Simulation summary

formula  system  theory  remark  result
fluorine-passivated Si(100)-2×1 surface with a single F on every dimer atom  C atom (bonded to 2 H, C and Al; one of 3 alike) of intact adsorbed AlEt3, coverage 0.85 per nm²  HSE06 ΔSCF on r2SCAN+rVV10 geometries  not checked against measurements; at best metastable, as a reacted form is lower  C 1s binding energy minus that of C with bonds to 2 H, C and Al in triethylaluminium vapour -1.10 eV
In vacancy near the interface of Al2O3 on In-terminated InP(001)  9.4 Å into the InP from interface 2, the lower cation-terminated (001) face of InP against Al2O3, at a site bonded to 4 P  HISS  one site in one model; shallow levels aren't counted; the defect moves or rebonds away from this site  stable defect charge at EF − EV = 0, with EV that of InP 1 e; equilibrium charge state with EF at the conduction band edge of InP -3 e